First-principles data

Crystal & Space group & System & Method & Remark & Result \\
\hline
AgSbS & Pnma & p-type conduction & r2SCAN + SOC & The undoped crystal's own electrons and holes change the coefficient by 10 μV/K or more up to 10¹⁸ per cm³ at 300 K, up to 10¹⁹ at 600 K and up to 10²⁰ at 900 K, and the second set's often at heavier doping and lower temperature too. Those values, of which some even have their sign reversed, hang on the gap, and on giving electrons and holes the same relaxation time. r2SCAN usually makes a gap too narrow. HSE06 gives these bands a gap of 0.70 eV & (PF/τ)_max (300 K, abs(S) ≥ 100 μV/K) 2.9 ×10¹⁰ W/(m K² s); (PF/τ)_max (600 K, abs(S) ≥ 100 μV/K) 20 ×10¹⁰ W/(m K² s) \\
Sr$_2$Mg$_3$H$_{10}$ & C2/m & n-type conduction & r2SCAN + SOC & - & Seebeck coefficient (1e+18 cm⁻³ doping, 300 K) -514 μV/K; Seebeck coefficient (1e+19 cm⁻³ doping, 300 K) -319 μV/K; Seebeck coefficient (1e+20 cm⁻³ doping, 300 K) -137 μV/K; Seebeck coefficient (1e+21 cm⁻³ doping, 300 K) -38 μV/K \\